Simulation summary

At the HSE06 on r2SCAN geometries level, an O atom (bonded to 2 In and 1 Ga; 3.17 Å from the defect) at an O vacancy holding one H (charge +1; as H on metal; the missing O was bonded to 1 In, 2 Ga and 1 Zn; nearest metals Ga at 1.9 Å, Ga at 2.2 Å, In at 2.3 Å, Zn at 2.5 Å and Ga at 3.0 Å) in a-InGaZnO4 at a low density of 4.75 g/cm³ (remark: such values missed their lab check; a learned potential made the glass) shows a ¹⁷O quadrupole coupling constant (C_Q) of 6.60 MHz.
According to PBEsol on HSE06 geometries, a vanadium interstitial in diamond cubic Si (Fd-3m, no. 227) (charge 0, spin 5/2, about Td symmetry, nucleus: Si with 4 Si at 2.31 to 2.35 Å, 4.8 Å from the atom with the most spin, mean of 4 alike) (remark: the ground state is unsure; the isotropic part lacks core polarization) has an A_iso(²⁹Si) of -3.48 MHz and an anisotropic part b of the silicon-29 hyperfine interaction (where A∥ = a + 2b) of -0.29 MHz.
At the r2SCAN+rVV10 level, the removal of one surface atom as Mo(g) on initially bare Mo(100), after adsorbing 10.1 N per nm² (0.79 nm² cell) (remark: not checked against measurements; a rebuilt layer, which a real surface needn't reach; an upper bound; r2SCAN+rVV10's magnetism here may be an artefact) shows an energy cost of removal at the easiest site found, with any ligands abstracted from the surface of 6.80 eV.
According to r2SCAN+SOC + Boltzmann transport with a constant mean free path, TaMo2B2 (P4/mbm) (r2SCAN structure) (remark: the same calculation in r2SCAN missed its lab check) has a Hall carrier concentration n_H at 295 K (from the magnitude of the mean R_H) of 2.74 ×10²² cm⁻³ and a Hall mobility per nm of mean free path at 295 K of 1.91 cm2/V·s.